* PtSbSe (P213): r²SCAN V/N 22 Å³/atom
* ThRu4Sb12 (#204): r²SCAN E_f -0.4 eV/atom
* Be2OF2 (#119): r²SCAN V/N 9 Å³/atom
* KLaN2H2 (#140): HSE calculated direct gap E_g^dir 3.30 eV, calculated density 3.52 g/cm3, E_compound − E_competing phases 133 meV/atom